DFT results

Q: What does HSE06, on the structure from r2SCAN+U give for CaMoO3 (Pnma)?
A: The optical permittivity ε_opt is 7.13.

Q: What does DFT (r2SCAN) give for TaNbO2N2 (C2/m)?
A: The optical permittivity ε_opt is 7.27, the lowest Γ-point optical vibrational wavenumber is 68 cm⁻¹ and the ω_max(Γ) with LO–TO splitting is 1021 cm⁻¹.

Task: estimate the DFT (r2SCAN) result for behierite (tantalum borate).
Answer: optical permittivity ε_opt 4.78, lowest Γ-point optical vibrational wavenumber 162 cm⁻¹ and ω_max(Γ) with LO–TO splitting 1163 cm⁻¹

Task: estimate the HSE06, on the structure from r2SCAN result for Ca24Ru5VO36 (P-3).
Answer: optical permittivity ε_opt 4.18

Task: estimate the DFT (r2SCAN) result for indium tantalate (C2/c).
Answer: optical permittivity ε_opt 4.68, lowest Γ-point optical vibrational wavenumber 88 cm⁻¹ and ω_max(Γ) with LO–TO splitting 802 cm⁻¹

Q: What does r2SCAN0 give for orthorhombic CaZrO3 (Pnma)?
A: The optical permittivity ε_opt is 3.82, the lowest Γ-point optical vibrational wavenumber is 96 cm⁻¹ and the ω_max(Γ) with LO–TO splitting is 798 cm⁻¹.

Q: What does B3LYP give for Ba7MgW8O32 (P1)?
A: The optical permittivity ε_opt is 3.07, the lowest Γ-point optical vibrational wavenumber is 38 cm⁻¹ and the ω_max(Γ) with LO–TO splitting is 953 cm⁻¹.

Task: estimate the HSE06, on the structure from r2SCAN+U result for CaLaCrMoO6 (Pc).
Answer: optical permittivity ε_opt 5.34

Task: estimate the DFT (r2SCAN) result for fergusonite-type samarium tantalate.
Answer: optical permittivity ε_opt 4.31, lowest Γ-point optical vibrational wavenumber 107 cm⁻¹ and ω_max(Γ) with LO–TO splitting 826 cm⁻¹

Q: What does DFT (r2SCAN) give for BaNd2O4 (Pnma)?
A: The optical permittivity ε_opt is 4.21, the lowest Γ-point optical vibrational wavenumber is 47 cm⁻¹ and the ω_max(Γ) with LO–TO splitting is 571 cm⁻¹.

Q: What does hybrid DFT (HSE06) give for wakefieldite (yttrium orthovanadate)?
A: The optical permittivity ε_opt is 3.75, the lowest Γ-point optical vibrational wavenumber is 105 cm⁻¹ and the ω_max(Γ) with LO–TO splitting is 990 cm⁻¹.

Task: estimate the PBEsol+U, on the structure from r2SCAN result for Ca3Mo2O7 (Cmc21).
Answer: optical permittivity ε_opt 5.84

Task: estimate the DFT (r2SCAN) result for erbium niobate (C2/c).
Answer: optical permittivity ε_opt 4.51, lowest Γ-point optical vibrational wavenumber 118 cm⁻¹ and ω_max(Γ) with LO–TO splitting 845 cm⁻¹

Q: What does hybrid DFT (HSE06) give for silver bismuth tungstate (C2/m)?
A: The optical permittivity ε_opt is 4.61, the lowest Γ-point optical vibrational wavenumber is -5 cm⁻¹ and the ω_max(Γ) with LO–TO splitting is 956 cm⁻¹.

Task: estimate the hybrid DFT (HSE06) result for Hg3Mo2O9 (P21/m).
Answer: optical permittivity ε_opt 3.05, lowest Γ-point optical vibrational wavenumber 11 cm⁻¹ and ω_max(Γ) with LO–TO splitting 1019 cm⁻¹

Task: estimate the DFT (r2SCAN) result for Ca3BN3 (P4/mmm).
Answer: optical permittivity ε_opt 4.89, lowest Γ-point optical vibrational wavenumber 109 cm⁻¹ and ω_max(Γ) with LO–TO splitting 1774 cm⁻¹

Task: estimate the DFT (r2SCAN) result for zinc metagermanate ilmenite.
Answer: optical permittivity ε_opt 4.01, lowest Γ-point optical vibrational wavenumber 132 cm⁻¹ and ω_max(Γ) with LO–TO splitting 709 cm⁻¹

Q: What does DFT (r2SCAN) give for La2W2O9 (P-1)?
A: The optical permittivity ε_opt is 4.54, the lowest Γ-point optical vibrational wavenumber is 64 cm⁻¹ and the ω_max(Γ) with LO–TO splitting is 921 cm⁻¹.

Task: estimate the DFT (r2SCAN) result for gurimite (barium orthovanadate).
Answer: optical permittivity ε_opt 3.68, lowest Γ-point optical vibrational wavenumber 41 cm⁻¹ and ω_max(Γ) with LO–TO splitting 935 cm⁻¹

Task: estimate the DFT (r2SCAN) result for Rb3As2Cl9 (Pnma).
Answer: optical permittivity ε_opt 3.81

Q: What does DFT (r2SCAN) give for PrVO4 (I41/amd)?
A: The optical permittivity ε_opt is 3.89, the lowest Γ-point optical vibrational wavenumber is 84 cm⁻¹ and the ω_max(Γ) with LO–TO splitting is 951 cm⁻¹.

Q: What does hybrid DFT (HSE06) give for double perovskite La2MgGeO6?
A: The optical permittivity ε_opt is 4.11, the lowest Γ-point optical vibrational wavenumber is 39 cm⁻¹ and the ω_max(Γ) with LO–TO splitting is 732 cm⁻¹.

Q: What does DFT (r2SCAN) give for powellite (calcium molybdate)?
A: The optical permittivity ε_opt is 3.75, the lowest Γ-point optical vibrational wavenumber is 113 cm⁻¹ and the ω_max(Γ) with LO–TO splitting is 916 cm⁻¹.

Q: What does hybrid DFT (HSE06) give for Tl4V2O7 (P-3m1)?
A: The optical permittivity ε_opt is 4.53, the lowest Γ-point optical vibrational wavenumber is 11 cm⁻¹ and the ω_max(Γ) with LO–TO splitting is 924 cm⁻¹.

Q: What does DFT (r2SCAN) give for La2O2(O2) (C2/m)?
A: The optical permittivity ε_opt is 4.09, the lowest Γ-point optical vibrational wavenumber is 101 cm⁻¹ and the ω_max(Γ) with LO–TO splitting is 870 cm⁻¹.

Task: estimate the HSE06, on the structure from r2SCAN result for PuNbO4 (C2/c).
Answer: optical permittivity ε_opt 5.09